Computed values

bare Ru(0001), bis(ethylcyclopentadienyl)ruthenium adsorbed on a full inhibitor layer of (dimethylamino)dimethyl(octyl)silane (bound by SiMe2(nOct)(NMe2) → SiC12H28N* + ½ H2; 1.9 per nm²), 1.57 nm² cell by transition-state theory on r²SCAN+rVV10 (remark: not checked against measurements; the inhibitors move aside, over an unknown barrier; with estimated vibrations) => activation energy of non-dissociative desorption at 250 °C (Arrhenius) 0.94 eV, log10 A (s⁻¹), molecular desorption, 250 °C 18.2, log10 of the rate coefficient for molecular desorption in s⁻¹ at 150 °C 7.1, log10 of the rate coefficient for molecular desorption in s⁻¹ at 250 °C 9.2, log10 of the rate coefficient for molecular desorption in s⁻¹ at 350 °C 10.7
bare W(110), bis(cyclopentadienyl)dimethylhafnium adsorbed on a full inhibitor layer of aniline (bound by aniline → C6H6N* + ½ H2; 2.7 per nm²), 1.48 nm² cell by transition-state theory on optB88-vdW//r²SCAN+rVV10 (remark: not checked against measurements; its electronic state is in doubt; with estimated vibrations) => activation energy of non-dissociative desorption at 250 °C (Arrhenius) 0.85 eV, log10 of the rate coefficient for molecular desorption in s⁻¹ at 150 °C 7.6, log10 of the rate coefficient for molecular desorption in s⁻¹ at 250 °C 9.6, log10 of the rate coefficient for molecular desorption in s⁻¹ at 350 °C 10.9
amorphous HfO2 with 6.7 OH per nm², tetrakis(dimethylamido)hafnium adsorbed on a full inhibitor layer of (dimethylamino)dimethyl(3,3,3-trifluoropropyl)silane (bound by SiMe2(C2H4CF3)(NMe2) + H* → SiC5H10F3* + C2H7N; 1.7 per nm²), 1.19 nm² cell by transition-state theory on HSE06-D3(BJ)//r²SCAN+rVV10 (remark: not checked against measurements; one patch of a glass that a learned potential made; with estimated vibrations) => activation energy of non-dissociative desorption at 250 °C (Arrhenius) 0.73 eV, log10 of the rate coefficient for molecular desorption in s⁻¹ at 150 °C 10.3, log10 of the rate coefficient for molecular desorption in s⁻¹ at 250 °C 12.0
OH-terminated amorphous SiO2 (4.1 OH nm⁻²), bis(cyclopentadienyl)nickel adsorbed on a full inhibitor layer of (dimethylamino)trimethylsilane (bound by SiMe3(NMe2) + H* → SiC3H9* + C2H7N; 2.8 per nm²), 1.45 nm² cell by transition-state theory on HSE06-D3(BJ)//r²SCAN+rVV10 (remark: not checked against measurements; one patch of a glass that a learned potential made; the slab has a lower form; with estimated vibrations) => activation energy of non-dissociative desorption at 250 °C (Arrhenius) 0.47 eV, log10 of the rate coefficient for molecular desorption in s⁻¹ at 150 °C 10.6, log10 of the rate coefficient for molecular desorption in s⁻¹ at 250 °C 11.7, log10 of the rate coefficient for molecular desorption in s⁻¹ at 350 °C 12.4
TiN (100), bare, bis(ethylcyclopentadienyl)ruthenium adsorbed on a full inhibitor layer of diethyl sulfide (bound by Et2S → C2H5S* + C2H5*; 2.2 per nm²), less one molecule per cell,, 1.78 nm² cell by transition-state theory on rev-vdW-DF2//r²SCAN+rVV10 (remark: not checked against measurements; with estimated vibrations) => activation energy of non-dissociative desorption at 250 °C (Arrhenius) 0.95 eV, log10 of the rate coefficient for molecular desorption in s⁻¹ at 150 °C 7.0, log10 of the rate coefficient for molecular desorption in s⁻¹ at 250 °C 9.1, log10 of the rate coefficient for molecular desorption in s⁻¹ at 350 °C 10.6
clean copper (111) surface, (1-ethyl-1,4-cyclohexadiene)(ethylbenzene)ruthenium adsorbed on a full inhibitor layer of pyridine (bound by pyridine → C5H4N* + ½ H2; 4.7 per nm²), less one molecule per cell,, 1.48 nm² cell by transition-state theory on rev-vdW-DF2//r²SCAN+rVV10 (remark: not checked against measurements; with estimated vibrations) => activation energy of non-dissociative desorption at 250 °C (Arrhenius) 0.69 eV, log10 of the rate coefficient for molecular desorption in s⁻¹ at 150 °C 10.9, log10 of the rate coefficient for molecular desorption in s⁻¹ at 250 °C 12.4
Si-OH/Ge-H-terminated Si0.5Ge0.5(100), every dimer having OH on its Si and H on its Ge, on alternate sides of the row, RuO4 adsorbed, 1.22 nm² cell by transition-state theory on r²SCAN+rVV10 (remark: not checked against measurements; a lower, reacted state exists; an electron probably moves on adsorption; one random arrangement of the alloy) => activation energy of non-dissociative desorption at 250 °C (Arrhenius) 0.74 eV, log10 A (s⁻¹), molecular desorption, 250 °C 15.9, log10 of the rate coefficient for molecular desorption in s⁻¹ at 150 °C 7.1, log10 of the rate coefficient for molecular desorption in s⁻¹ at 250 °C 8.8, log10 of the rate coefficient for molecular desorption in s⁻¹ at 350 °C 9.9, log10 of the rate coefficient for molecular desorption in s⁻¹ at 450 °C 10.7
bare Rh(111), MoO2Cl2 adsorbed on a full inhibitor layer of aniline (bound by aniline → C6H6N* + ½ H2; 3.0 per nm²), 0.99 nm² cell by transition-state theory on r²SCAN+rVV10 (remark: not checked against measurements; r2SCAN+rVV10's magnetism here may be an artefact; with estimated vibrations) => activation energy of non-dissociative desorption at 400 °C (Arrhenius) 0.96 eV, log10 A (s⁻¹), molecular desorption, 400 °C 17.1, log10 of the rate coefficient for molecular desorption in s⁻¹ at 250 °C 7.7, log10 of the rate coefficient for molecular desorption in s⁻¹ at 400 °C 9.8, log10 of the rate coefficient for molecular desorption in s⁻¹ at 550 °C 11.1